[r²SCAN+rVV10] freestanding HfO2 membrane with (001) faces and 6 cation layers, derived from the polar oIII polymorph (Pca2_1), polar axis c, 1×2 cell, with 2 × (OH⁻ added on the positive face and H⁺ added on the negative face), doped with 1 Nb for Hf and 1 N for O per 52 Å² cell, dopants in the outermost cation layer at the polarization's positive face (remark: this method missed its lab check; includes a lasting rearrangement of the host): segregation energy from the film's middle (negative if favorable) = -1.242 eV per Nb